First-principles data

DFT-PBEsol predicts that ordered Cd0.25Zn0.75O (Cm, no. 8) ((100) biaxial strain, ε = +1%) has a first-shell Cd bond distance (max.) of 2.203 Å and an out-of-plane strain ε_⊥ for the (100) orientation of -1.119 %.
DFT-PBEsol gives Li2Pt5Zn5 (Cmm2) (-1% biaxial strain in the (001) plane) a first-shell Pt bond distance (max.) of 3.127 Å and an out-of-plane strain ε_⊥ for the (001) orientation of 0.734 %.
GLLB-SC predicts that Ti2HfSiO8 (Pm, no. 6) has a computed minimum direct energy gap of 3.759 eV.
PET-OMat-S (machine-learned potential) gives GaIn2P3 (P3m1, no. 156) ([0001] axis strained uniaxially by +0.75%) an E(ε) − E(0) of 0.454 meV/atom and a uniaxial stress (tension positive) of 0.825 GPa.
DFT-PBE gives WHfSi2O8 (C2/m, no. 12) a D(E) averaged from about 0.4 eV below to about 0.4 eV above E_F of 0.220 states/eV per atom.
DFT-PBEsol gives TiSnPb2O6 (P4/mmm, no. 123) (remark: doubtful) an effective mass of electrons of 0.71 m₀.
SevenNet-l3i5+D3(BJ) (machine-learned potential) predicts that ordered Sc0.5Al0.5N (P3m1, no. 156) has an E_form of -1.6 eV atom⁻¹.
LDA+SOC gives a sheet of TaWTe4 a work function φ of 5.1 eV.
DFT-r2SCAN predicts that a two-dimensional (2D) nanosheet of SnSSe has a valence band maximum below the vacuum level of 6.5 eV.
DFT-PBE gives Ti2SnBaO6 (Amm2, no. 38) (remark: doubtful: it includes the strain energy of another functional's geometry) an E_form of -2.7 eV atom⁻¹.
optB88-vdW gives PtSeTe (P3m1) (-1.2% biaxial strain in the (10-10) plane) a D(E) averaged from about 0.2 eV below to about 0.2 eV above E_F of 0.349 states/eV per atom, an E(ε) − E(0) of 2.063 meV/atom and a ⟨σ_∥⟩ (tension positive) of -1.088 GPa.
HSEsol predicts that WTiLi2O6 (R3, no. 146) (at a pressure of 9 GPa) has a computed minimum direct energy gap of 5.007 eV.